1. wurtzite-structure ZnO containing 4.17 at.% sodium and 4.17 at.% yttrium relative to total cations, fully relaxed, single Zn44Na2Y2O48 SQS: r²SCAN+rVV10 mean Bader charge of Zn 1.28 e, mean Bader charge of Na 0.86 e, mean Bader charge of Y 2.16 e, mean Bader charge of O -1.30 e
2. wurtzite ZnO alloyed with Cd at 41.7% of the cation sites, fully relaxed, single Zn28Cd20O48 SQS: r²SCAN+rVV10 mean Bader charge of Zn 1.29 e, mean Bader charge of Cd 1.21 e, mean Bader charge of O -1.25 e